{"formula": "NbRbH₂Cl₈", "sg": "P1̄, #2", "xc": "r2SCAN+rVV10 shifted to the HSE06 gap", "refractive index at 589 nm in a direction 51° from the b axis": 1.93, "refractive index at 589 nm for light polarized at 34° to a": 1.95, "index of refraction at 589 nm for light polarized 32° from the c-axis": 1.99}